{"compound": "SbSeCl", "space_group": "Cm", "method": "DFT (LDA)", "remark": "doubtful: it includes the strain energy of another functional's geometry", "total energy with respect to the P21/m-ordered phase [meV/atom]": -3.617}
{"compound": "TeAsI", "space_group": "Pm", "system": "Pm ordering, 67% unlike pairs", "method": "RPA@r2SCAN", "total energy with respect to the P21/m-ordered phase [meV/atom]": 149.5}